Calculated properties

HSE06 on r2SCAN geometries predicts that an O atom (bonded to 1 In, 1 Ga and 1 Zn; 3.18 Å from the defect) at interstitial H (charge -1; as H on metal; nearest metals In at 1.7 Å, Zn at 2.8 Å, Ga at 3.6 Å and Ga at 3.8 Å) in InGaZnO₄ (amorphous, low density, 4.75 g/cm³) (remark: such values missed their lab check; a learned potential made the glass; usually not the lowest form at this charge) has a C_Q (e²qQ/h) of ¹⁷O of 5.48 MHz.